First-principles data

Crystal	Space group	Method	g(EF) [per eV per atom]
TaNb2C2	No. 71	r2SCAN meta-GGA	0.34